## Hf3Ba3Sb2P4 in P-1
LDA results
remark: doubtful: it includes the strain energy of another functional's geometry
mixing enthalpy with respect to R-3m BaHfP2 and R-3m BaHfSb2: 29.07 meV/atom